We ran CCSD(T)//ωB97X-D3(BJ) on the gas-phase reaction e + CHFClBr → CHFBr + Cl⁺ + 2e and found that its thermochemical onset at 0 K is 16.32 eV.

We ran B2GP-PLYP-D3(BJ)//ωB97X-D3(BJ) on the gas-phase dissociative electron attachment e⁻ + TiCpH2 → TiH2⁻ + Cp (remark: not checked against measurements; a ground state's spin is unsure) and found that its thermochemical onset at 0 K is 3.72 eV.

When the gas-phase dissociative electron attachment e⁻ + MoCl2(OH) → MoCl(OH)⁻ + Cl is calculated with r²SCAN-D4//ωB97X-D3(BJ) (remark: not checked against measurements), the thermochemical onset at 0 K is 2.78 eV.

We ran CCSD(T)//ωB97X-D3(BJ) on the gas-phase dissociative ionization e⁻ + SiMe3(OEt) → SiMe2(OEt)⁺ + CH3 + 2 e⁻ (remark: not checked against measurements) and found that its thermochemical onset at 0 K is 9.90 eV.

When electron-induced heterolytic cleavage of gas-phase BeF into the Be cation and the F anion is calculated with PBE0-D3(BJ)//ωB97X-D3(BJ) (remark: not checked against measurements), the thermochemical onset at 0 K is 11.62 eV.

When the gas-phase dissociative ionization e⁻ + MoCp(NO) → MoCp⁺ + NO + 2 e⁻ is calculated with r²SCAN-D4//ωB97X-D3(BJ) (remark: not checked against measurements; a ground state's spin is unsure), the thermochemical onset at 0 K is 9.70 eV.

When the gas-phase dissociative electron attachment e⁻ + SiF2(OtBu) → SiF(OtBu)⁻ + F is calculated with r²SCAN-D4//ωB97X-D3(BJ) (remark: not checked against measurements), the thermochemical onset at 0 K is 4.67 eV.

We ran CCSD(T)//ωB97X-D3(BJ) on the gas-phase ion-pair formation e⁻ + SiH3(nBu) → SiH3⁻ + nBu⁺ (rearranged) + e⁻ (remark: not checked against measurements) and found that its thermochemical onset at 0 K is 9.37 eV.

When the gas-phase electron-impact dissociative ionization e + ScCl2(NCO) → ScCl(NCO)⁺ + Cl + 2e is calculated with CCSD(T)//ωB97X-D3(BJ) (remark: not checked against measurements), the thermochemical onset at 0 K is 12.20 eV.

We ran PBE0-D3(BJ)//ωB97X-D3(BJ) on the NCO⁻ + SiF3 fragmentation channel in DEA to gaseous SiF3(NCO) (remark: not checked against measurements) and found that its thermochemical onset at 0 K is 1.94 eV.

When dissociative electron attachment to gas-phase RhCl(CO)3 yielding Rh(CO)3⁻ + Cl is calculated with ωB97M-V//ωB97X-D3(BJ) (remark: not checked against measurements), the thermochemical onset at 0 K is 1.55 eV.

We ran PBE0-D3(BJ)//ωB97X-D3(BJ) on the gas-phase dissociative electron attachment e⁻ + MoCp2H → MoCp2 + H⁻ (remark: not checked against measurements) and found that its thermochemical onset at 0 K is 1.99 eV.

When the gas-phase dissociative ionization e⁻ + ZnMe2(NCMe) → ZnMe(NCMe) + CH3⁺ + 2 e⁻ (NCMe: acetonitrile) is calculated with ωB97M-V//ωB97X-D3(BJ) (remark: not checked against measurements), the thermochemical onset at 0 K is 12.91 eV.

We ran r²SCAN-D4//ωB97X-D3(BJ) on the gas-phase dissociative electron attachment e⁻ + SiMe3(nBu) → SiMe3 + nBu⁻ (remark: not checked against measurements) and found that its thermochemical onset at 0 K is 3.64 eV.

When the gas-phase dissociative electron attachment e⁻ + HNEtMe → NEtMe + H⁻ (parent molecule: ethylmethylamine) is calculated with PBE0-D3(BJ)//ωB97X-D3(BJ) (remark: not checked against measurements), the thermochemical onset at 0 K is 3.19 eV.

When the gas-phase dissociative electron attachment e⁻ + La(OMe)3 → La(OMe)2⁻ + OCH3 is calculated with r²SCAN-D4//ωB97X-D3(BJ) (remark: not checked against measurements), the thermochemical onset at 0 K is 3.92 eV.